First-principles data

Task: estimate the MACE-MPA-0 (machine-learned potential) result for Zr$_{3}$MoC$_{4}$ (space group C2/m, monoclinic) (+1.5% uniaxial deformation along [001]).
Answer: volume per atom 12.4 Å³ per atom

Q: What does PET-OMat-S (machine-learned potential) give for HfMoWTiO$_{8}$ (space group Pmmm, orthorhombic) (-2% (100) biaxial strain)?
A: The volume per atom is 11.7 Å³ per atom.

Task: estimate the PBE result for ScAl$_{2}$N$_{3}$ (space group P6$_{3}$mc, hexagonal).
Answer: volume per atom 11.9 Å³ per atom

Task: estimate the PBE+D3(BJ) result for Mo$_{3}$TaS$_{8}$ (space group P-6m2, hexagonal).
Answer: volume per atom 17.6 Å³ per atom